Calculated properties

According to harmonic transition-state theory on r2SCAN+rVV10//rev-vdW-DF2, the reaction Ru(cymene)(chd)* → Ru(chd)* + cymene* on Ru(0001) (chd: 1,3-cyclohexadiene, cymene: p-cymene) (remark: the same calculation in rev-vdW-DF2 missed its lab check on barriers; the path may rise further; only an estimate, as no saddle converged) has a log10 of the forward rate constant in s⁻¹ at 200 °C of 2.2, a log10 of the forward rate constant in s⁻¹ at 300 °C of 4.1, a log10 of the forward rate constant in s⁻¹ at 400 °C of 5.4, a log10 of the reverse rate constant in s⁻¹ at 300 °C, per site at unit coverages of -20.7 and a log10 of the reactive sticking coefficient at 300 °C of 0.0.